Computed values

Compound & Space group & System & Method & Remark & Result \\
\hline
c-BN & - & N-site As ($\mathrm{As_{N}}$), Δμ$_i$ = 0 for all elements, relative to the elemental phases & rev-vdW-DF2 with HSE06 band edges & not converged with the cell's size; not checked against measurements & defect formation enthalpy with the Fermi energy at midgap 9.93 eV; energetically most favorable charge state, Fermi level halfway between VBM and CBM 0.00 e \\
Si$_2$ON$_2$ & Cmc2$_1$, no. 36 & Si-site Ir ($\mathrm{Ir_{Si}}$), Δμ$_i$ = 0 for all elements, relative to the elemental phases & rev-vdW-DF2 with HSE06 band edges & not converged with the cell's size; not checked against measurements & defect formation enthalpy with the Fermi energy at midgap 8.30 eV; energetically most favorable charge state, Fermi level halfway between VBM and CBM 0.00 e \\
ZnInGaO4 & R3m & Gd on Zn's site, with the pure elements as reservoirs & HSE06 & the guest's 4f shell is frozen; not checked against measurements & defect formation enthalpy with the Fermi energy at midgap -4.93 eV; energetically most favorable charge state, Fermi level halfway between VBM and CBM 1 e; charge-state +1 formation energy (E$_F$ at the VB maximum) -6.45 eV \\
bixbyite In$_2$O$_3$ & Ia-3, no. 206 & In-site Al ($\mathrm{Al_{In}}$), Wyckoff 8a site with 6 O neighbours, mean distance 2.18 Å, chemical potentials set to the elemental phases & r²SCAN with HSE06 band edges & not checked against measurements & defect formation enthalpy with the Fermi energy at midgap -2.82 eV; energetically most favorable charge state, Fermi level halfway between VBM and CBM 0.00 e \\
anatase TiO2 & I41/amd & Ag on Ti's site, with the pure elements as reservoirs & r²SCAN with HSE06 band edges & not checked against measurements & defect formation enthalpy with the Fermi energy at midgap 11.85 eV; energetically most favorable charge state, Fermi level halfway between VBM and CBM -1 e \\
In$_3$AlAs$_4$ & P-43m, no. 215 & As-site Sb ($\mathrm{Sb_{As}}$), ordered alloy, chemical potentials referenced to the elemental phases & r²SCAN+rVV10 with HSE06 band edges & not checked against measurements & defect formation enthalpy with the Fermi energy at midgap 0.60 eV; energetically most favorable charge state, Fermi level halfway between VBM and CBM 0.00 e \\
rhombohedral BaTiO$_3$ & - & Ti-site La ($\mathrm{La_{Ti}}$), Δμ$_i$ = 0 for all elements, relative to the elemental phases & rev-vdW-DF2 with HSE06 band edges & not checked against measurements & defect formation enthalpy with the Fermi energy at midgap 2.62 eV; energetically most favorable charge state, Fermi level halfway between VBM and CBM -1 e \\
zinc blende AlP & - & Al-site Co ($\mathrm{Co_{Al}}$), Δμ$_i$ = 0 for all elements, relative to the elemental phases & rev-vdW-DF2 with HSE06 band edges & not checked against measurements & defect formation enthalpy with the Fermi energy at midgap 2.54 eV; energetically most favorable charge state, Fermi level halfway between VBM and CBM -1 e \\
Al$_7$BN$_8$ & Cm, no. 8 & B-site In ($\mathrm{In_{B}}$), ordered alloy, chemical potentials referenced to the elemental phases & r²SCAN with HSE06 band edges & not converged with the cell's size; not checked against measurements & defect formation enthalpy with the Fermi energy at midgap 0.46 eV; energetically most favorable charge state, Fermi level halfway between VBM and CBM 0.00 e \\
rutile MgF$_2$ & - & F-site P ($\mathrm{P_{F}}$), Δμ$_i$ = 0 for all elements, relative to the elemental phases & r²SCAN with HSE06 band edges & not checked against measurements & defect formation enthalpy with the Fermi energy at midgap 10.03 eV; energetically most favorable charge state, Fermi level halfway between VBM and CBM 1 e \\
α-Ge & - & substitutional W impurity ($\mathrm{W_{Ge}}$), Δμ$_i$ = 0 for all elements, relative to the elemental phases & HSE06 & an unsure finite-size correction; a hybrid suits this metal reservoir poorly; not checked against measurements & defect formation enthalpy with the Fermi energy at midgap 3.71 eV; energetically most favorable charge state, Fermi level halfway between VBM and CBM 0.00 e; charge-state 0 formation energy (E$_F$ at the VB maximum) 3.71 eV; charge-state -1 formation energy (E$_F$ at the VB maximum) 4.41 eV \\
zinc-blende GeSi & F-43m & Sc on Ge's site, with the pure elements as reservoirs & HSE06 & a hybrid suits this metal reservoir poorly; not checked against measurements & defect formation enthalpy with the Fermi energy at midgap 2.09 eV; energetically most favorable charge state, Fermi level halfway between VBM and CBM -1 e; charge-state 0 formation energy (E$_F$ at the VB maximum) 2.29 eV; charge-state -1 formation energy (E$_F$ at the VB maximum) 2.63 eV \\